DFT results

PtS₂Cl₂ in C2/m by GW (G₀W₀@r²SCAN) -> calculated minimum direct energy gap 1.722 eV